First-principles data

## Co4Pt (I4/m)
PET-OMat-S (machine-learned potential) results
volume: 11.9 Å³ per atom

## LaRuIrGa2 intermetallic (I-4m2, no. 119)
PET-OMat-S (machine-learned potential) results
formation energy: -0.59 eV per atom

## Sc2PS (P4/mmm)
DFT-r2SCAN results
density of states within about 0.4 eV of the Fermi level: 0.363 states/eV per atom
shear modulus (Hill average): 74.34 GPa
Young's modulus (Hill average): 180.5 GPa
highest zone-centre vibration of the computed cell: 337.9 cm⁻¹
Poisson's ratio (Hill average): 0.214
longitudinal speed of sound in a polycrystal: 7.668 km/s

## Sc2Zr2SiGe3As4 (Fmm2)
PET-MAD-S 1.6 (machine-learned potential) results
transverse speed of sound in a polycrystal: 2.331 km/s
elastic Debye temperature: 291.9 K

## TiVCo2Bi2 intermetallic (P-4m2, no. 115)
DFT-r2SCAN results
remark: doubtful
net magnetic moment: 0.17 μB per atom

## Ta2FeCoPt4 intermetallic (Cmmm, no. 65)
DFT-PBEsol results
net magnetic moment: 0.42 μB per atom

## Cs3SbTe3 (R3m, no. 160)
DFT-r2SCAN results
hole mass (harmonic mean over directions): 1.195 m_e

## SiGe2 (Cm)
DFT-r2SCAN results
lattice constant a: 6.843 Å
lattice constant b: 11.85 Å
lattice constant c: 3.950 Å
density: 4.402 g/cm³
mean distance to the nearest neighbour: 2.408 Å
mean distance from Si to its 4 nearest neighbours: 2.404 Å

## Ba2ZnO2Br2 (C2/m, no. 12)
DFT-PBEsol results
shear modulus (Hill average): 17.81 GPa
Young's modulus (Hill average): 46.28 GPa
Poisson's ratio (Hill average): 0.299
longitudinal speed of sound in a polycrystal: 3.443 km/s
transverse speed of sound in a polycrystal: 1.843 km/s

## ordered Ge0.2Si0.8C (I-4, no. 82)
PET-OMAD-S (machine-learned potential) results
formation energy: -0.14 eV per atom

## sodium manganese selenide (NaMnSe2) (I-4m2, no. 119)
SCAN results
remark: doubtful: it includes the strain energy of another functional's geometry
formation energy: -0.84 eV per atom

## Sc2InYN4 (Cm)
mBEEF results
mean electron effective mass: 0.45 electron masses